Simulation summary

ordered GeSe<sub>0.5</sub>Te<sub>0.5</sub>, isolated sheet, +1.5% uniaxial strain along a shortest lattice vector by GW (G0W0@r²SCAN) -> computed E<sub>gap</sub> 1.01 eV
C34H44 (P-1) by HISS -> computed E<sub>gap</sub> 2.33 eV
scandium indium telluride ScInTe<sub>2</sub> (P-3m1) by WC -> computed E<sub>gap</sub> 0.00 eV
CaSn2Zn3O6 (P4mm) by HSE06+D3(BJ) (remark: doubtful) -> computed E<sub>gap</sub> 0.71 eV
tetragonal triuranium silicide, +2.4% biaxial strain in the (100) plane by r²SCAN+rVV10 -> computed E<sub>gap</sub> 0.00 eV [experiment: unstrained U3Si (I4/mcm): band gap = 0 eV (metallic, no gap)]
U-Ag-Ga compound UAgGa (P6<sub>3</sub>/mmc) by HSE06 -> computed E<sub>gap</sub> 0.00 eV
lead cadmium sulfide PbCd<sub>3</sub>S<sub>4</sub> (Pm), +2.25% biaxial strain in the (001) plane, other dimensions held by HSE06 -> computed E<sub>gap</sub> 1.62 eV
SnPd2SbBi2 (Cm) by PBEsol -> computed E<sub>gap</sub> 0.00 eV